First-principles data

Formula; Symmetry; Case; Theory; Remark; Result
Ni3Al; Pm-3m; N migration by the interstitial mechanism, under 1 bar each of NH3 and H2, as if the solution stayed dilute and no compound formed; r²SCAN+rVV10 + harmonic transition-state theory on rescaled r²SCAN geometries and vibrations; "not checked against measurements; run without spin, though r2SCAN would give the crystal moments"; log10 permeability in atoms/(m·s) at 100 °C -11.6
hexagonal WC; P-6m2, no. 187; argon diffusing interstitially, at rest Ar takes a site of C and pushes that atom out, in the fastest direction, nearly isotropic, under 1 bar of Ar, as if the solution stayed dilute and no compound formed; r²SCAN + harmonic transition-state theory; "not checked against measurements; the small cell strains the interstitial, raising its energy; the small cell strains the saddle, raising its energy"; "log10 permeability in atoms/(m·s) at 100 °C -249.3; log10 permeability in atoms/(m·s) at 400 °C -131.3; log10 permeability in atoms/(m·s) at 800 °C -76.6"
hexagonal MoP; P-6m2, no. 187; chlorine diffusing interstitially, Cl kicks out P and occupies its site en route, parallel to [001], the direction of fastest transport, in 1 bar HCl + 1 bar H2, dilute-solution approximation, ignoring compound precipitation; r²SCAN + harmonic transition-state theory; "not checked against measurements; the small cell strains the saddle, raising its energy; one saddle of the network is mostly a move of host atoms, with an assumed prefactor; reaching this path from the most stable site may cost more"; "log10 permeability in atoms/(m·s) at 100 °C -118.6; log10 permeability in atoms/(m·s) at 400 °C -58.0; log10 permeability in atoms/(m·s) at 800 °C -29.8"
cubic HfN; Fm-3m, no. 225; phosphorus diffusing interstitially, resting configuration: P substitutes for N and expels it, in 1 bar PH3 + 1 bar H2, ideal dilute solution without compound formation; RPBE + harmonic transition-state theory on rescaled r²SCAN geometries and vibrations; "not checked against measurements; the small cell strains the interstitial, raising its energy; the small cell strains the saddle, raising its energy"; "log10 permeability in atoms/(m·s) at 100 °C -96.2; log10 permeability in atoms/(m·s) at 400 °C -42.9; log10 permeability in atoms/(m·s) at 800 °C -18.1"
hexagonal NbN; P-6m2, no. 187; fluorine diffusing interstitially, ∥ [001] (fastest axis), P_F2 = 1 bar, hypothetical dilute solid solution with no compound formed; PBEsol + harmonic transition-state theory on rescaled r²SCAN geometries and vibrations; not checked against measurements; "log10 permeability in atoms/(m·s) at 100 °C -30.8; log10 permeability in atoms/(m·s) at 400 °C -9.2; log10 permeability in atoms/(m·s) at 800 °C 0.9"
cubic RhAl; Pm-3m, no. 221; phosphorus diffusing interstitially, at 1 bar P2, assuming a dilute solution and no compound formation; RPBE + harmonic transition-state theory on rescaled r²SCAN geometries and vibrations; "not checked against measurements; the small cell strains the interstitial, raising its energy; the small cell strains the saddle, raising its energy"; "log10 permeability in atoms/(m·s) at 100 °C -50.2; log10 permeability in atoms/(m·s) at 400 °C -19.9; log10 permeability in atoms/(m·s) at 800 °C -5.8"
IrAl; Pm-3m; Ar migration by the interstitial mechanism, under 1 bar of Ar, as if the solution stayed dilute and no compound formed; PBEsol + harmonic transition-state theory on rescaled r²SCAN geometries and vibrations; "not checked against measurements; the real crystal is probably full of vacancies, unlike this ideal one; the small cell strains the interstitial, raising its energy; the small cell strains the saddle, raising its energy"; "log10 permeability in atoms/(m·s) at 100 °C -179.7; log10 permeability in atoms/(m·s) at 400 °C -92.7; log10 permeability in atoms/(m·s) at 800 °C -52.4"
tetragonal WSi2; I4/mmm, no. 139; phosphorus diffusing interstitially, P kicks out Si and occupies its site en route, parallel to [001], the direction of fastest transport, in 1 bar PH3 + 1 bar H2, dilute-solution approximation, ignoring compound precipitation; RPBE + harmonic transition-state theory on rescaled r²SCAN geometries and vibrations; "not checked against measurements; reaching this path from the most stable site may cost more"; "log10 permeability in atoms/(m·s) at 100 °C -75.0; log10 permeability in atoms/(m·s) at 400 °C -31.0; log10 permeability in atoms/(m·s) at 800 °C -10.4"
tetragonal NbAl3; I4/mmm, no. 139; sulfur diffusing interstitially, approximately isotropic, value for the fastest direction, H2S and H2 at 1 bar each, hypothetical dilute solid solution with no compound phases; RPBE + harmonic transition-state theory on rescaled r²SCAN geometries and vibrations; "not checked against measurements; reaching this path from the most stable site may cost more"; "log10 permeability in atoms/(m·s) at 100 °C -47.6; log10 permeability in atoms/(m·s) at 400 °C -17.5; log10 permeability in atoms/(m·s) at 800 °C -3.3"
Pd2Si; P-62m; Cl migration by the interstitial mechanism, on the way Cl takes a site of Pd and pushes that atom out, in the fastest direction, nearly isotropic, under 1 bar of Cl2, as if the solution stayed dilute and no compound formed; PBEsol + harmonic transition-state theory on rescaled r²SCAN geometries and vibrations; "not checked against measurements; the whole cell distorts at a saddle, so it may depend much on the cell's size; the small cell strains the saddle, raising its energy; the barrier within one plane is at rougher settings; one hop wasn't confirmed by a DFT saddle, so a barrier may be higher; a lower path may have been missed"; "log10 permeability in atoms/(m·s) at 100 °C -46.6; log10 permeability in atoms/(m·s) at 400 °C -17.8; log10 permeability in atoms/(m·s) at 800 °C -4.3"
cubic RuTi; Pm-3m, no. 221; nitrogen diffusing interstitially, at 1 bar N2, assuming a dilute solution and no compound formation; r²SCAN + harmonic transition-state theory; "not checked against measurements; beyond the dilute limit, so only a formal value"; log10 permeability in atoms/(m·s) at 100 °C -6.4
orthorhombic Mo2C; Pbcn, no. 60; boron diffusing interstitially, along the [001] axis of most rapid transport, exposed to B2H6 and H2 at 1 bar each, treated as a dilute solid solution with no compound precipitation; RPBE + harmonic transition-state theory on rescaled r²SCAN geometries and vibrations; "not checked against measurements; one saddle of the network is mostly a move of host atoms, with an assumed prefactor"; log10 permeability in atoms/(m·s) at 100 °C -9.8
tetragonal Ti2CN; I4_1/amd, no. 141; oxygen diffusing interstitially, parallel to [001], the direction of highest diffusivity, in 1 bar H2O + 1 bar H2, treated as a dilute solid solution with no compound phases, at equilibrium O replaces one N and pushes it off its site; r²SCAN + harmonic transition-state theory; "not checked against measurements; the lowest interstitial has a host atom off its site, which may take a high barrier to reach; in the undisturbed crystal it would dissolve less, bind to vacancies much more strongly and perhaps move faster; reaching this path from the most stable site may cost more"; "log10 permeability in atoms/(m·s) at 100 °C -45.2; log10 permeability in atoms/(m·s) at 400 °C -16.1; log10 permeability in atoms/(m·s) at 800 °C -2.6"
hexagonal Ti5Si3; P6_3/mcm, no. 193; helium diffusing interstitially, maximum over directions, along [001], 1 bar of helium, treated as a dilute solid solution with no compound phases; RPBE + harmonic transition-state theory on rescaled r²SCAN geometries and vibrations; not checked against measurements; "log10 permeability in atoms/(m·s) at 100 °C -19.8; log10 permeability in atoms/(m·s) at 400 °C -3.3; log10 permeability in atoms/(m·s) at 800 °C 4.4"
cubic Al; Fm-3m, no. 225; sulfur diffusing interstitially, at 1 bar S2, assuming a dilute solution and no compound formation; r²SCAN+rVV10 + harmonic transition-state theory on rescaled r²SCAN geometries and vibrations; "not checked against measurements; the barrier differs much at the rougher settings that chose the path"; "log10 permeability in atoms/(m·s) at 100 °C -6.5; log10 permeability in atoms/(m·s) at 400 °C 4.3; log10 permeability in atoms/(m·s) at 800 °C 9.4"
cubic Mo3Si; Pm-3n, no. 223; chlorine diffusing interstitially, exposed to HCl and H2 at 1 bar each, extrapolated from infinite dilution, ignoring compound formation; r²SCAN + harmonic transition-state theory; "not checked against measurements; one hop wasn't confirmed by a DFT saddle, so a barrier may be higher"; "log10 permeability in atoms/(m·s) at 100 °C -103.4; log10 permeability in atoms/(m·s) at 400 °C -49.8; log10 permeability in atoms/(m·s) at 800 °C -24.9"
orthorhombic ZrSi2; Cmcm, no. 63; chlorine diffusing interstitially, parallel to [100], the direction of highest diffusivity, in Cl2 gas at 1 bar, treated as a dilute solid solution with no compound phases, at equilibrium Cl replaces one Si and pushes it off its site; PBEsol + harmonic transition-state theory on rescaled r²SCAN geometries and vibrations; "not checked against measurements; one saddle of the network is mostly a move of host atoms, with an assumed prefactor; reaching this path from the most stable site may cost more"; "log10 permeability in atoms/(m·s) at 100 °C -51.1; log10 permeability in atoms/(m·s) at 400 °C -20.5; log10 permeability in atoms/(m·s) at 800 °C -6.2"
hexagonal Ta5N6; P6_3/mcm, no. 193; carbon diffusing interstitially, ground state C_N with the N atom pushed out, fast direction lying in (001), p(CH4) = p(H2) = 1 bar, infinite dilution, compound formation suppressed; RPBE + harmonic transition-state theory on rescaled r²SCAN geometries and vibrations; "not checked against measurements; the real crystal is probably full of vacancies, unlike this ideal one"; "log10 permeability in atoms/(m·s) at 100 °C -75.9; log10 permeability in atoms/(m·s) at 400 °C -29.4; log10 permeability in atoms/(m·s) at 800 °C -7.6"